Computed values

wolframite-type gallium orthotantalate, +1% uniaxial deformation along [100] by DFT-PBEsol => strain energy 0.624 meV atom⁻¹, applied uniaxial stress (σ > 0 for tension) 1.902 GPa
Sr2BaBN3 (space group P4/mmm) by hybrid DFT (HSE06) => calculated band gap Eg 0.75 eV
CdRh2In (space group Fm-3m, no. 225) by DFT (LDA) => density of states within about 0.2 eV of the Fermi energy 0.349 states/eV per atom, Fermi-surface average of vF 6.148 10⁵ m/s
TiSi2C3 (space group P3m1, no. 156), under biaxial strain of -0.5% in the (10-10) plane by PET-OMAD-S+D3(BJ) (machine-learned potential) => mean phonon thermal conductivity κph at a temperature of 300 K 118.7 W m⁻¹ K⁻¹, phonon thermal conductivity perpendicular to the c-axis at 300 K 150.9 W m⁻¹ K⁻¹, lattice thermal conductivity in the c direction at 300 K 54.21 W m⁻¹ K⁻¹, isotropic average of the lattice thermal conductivity tensor at 300 K in the absence of isotopic disorder 133.7 W m⁻¹ K⁻¹
HfZr2 (space group P6/mmm, no. 191), (0001) in-plane biaxial strain of -1.5%, no out-of-plane cell relaxation by HSE03 => calculated band gap Eg 0.00 eV; vs observed: unstrained HfZr2 (phase not stated): band gap 0 eV (a metal, no gap)
Sc2NiTl (space group P4/mmm) by MS0 => volume 19.2 Å³/atom
WGe (space group P213, no. 198) by HSE12 => calculated band gap Eg 0.00 eV
Si5Sn (space group P3m1, no. 156) by GFN1-xTB (tight binding) => lowest optical phonon frequency at Γ (imaginary shown as negative) 51.49 1/cm
ordered Sn0.5Si2.5P4 (space group Pm, no. 6) by DFT (r2SCAN) (remark: doubtful: the result may have an error that comes from the set-up or the analysis) => mean distance between the P site and its first-shell neighbors 2.272 Å
Hg3Zn3SeTe5 (space group P3m1, no. 156) by PET-MAD-S 1.6 (machine-learned potential) => lowest optical phonon frequency at Γ (imaginary shown as negative) 18.16 1/cm
Nb4MoAl (space group P4/mmm, no. 123) by r2SCAN+rVV10 => volume 17.0 Å³/atom
MgHgS2 (space group R-3m) by PET-OMAD-S (machine-learned potential) (remark: without LO-TO splitting) => highest-frequency Γ mode without LO–TO splitting 377 1/cm
CdGa4P4S (space group R3m, no. 160) by hybrid DFT (HSE06) => calculated lowest direct band-gap energy E_dir 2.388 eV
Sc2RuNi (space group P4/mmm) by AM05 => volume 15.6 Å³/atom
V6Ge2P (space group P-62m) by PET-OMat-S (machine-learned potential) => stiffness matrix element C44 97.01 GPa, ν_VRH 0.297, isotropic aggregate VP 6.548 km s⁻¹, transverse elastic wave velocity in the polycrystal 3.521 km s⁻¹, Debye temperature (elastic) 490.9 K
TiTaGe (space group I4/mmm) by HSE12s => lowest optical phonon frequency at Γ (imaginary shown as negative) 125.1 1/cm